Computed values

| Compound | Symmetry | Functional | Remark | Excess enthalpy over a mechanical mixture of Cm MgZn2O3 and Cm SnZn2O3 [meV per atom] |
|---|---|---|---|---|
| monoclinic MgSnZn4O6 | Cm | DFT-LDA | doubtful: the cell and its end members may not have kept one structure | 21.89 |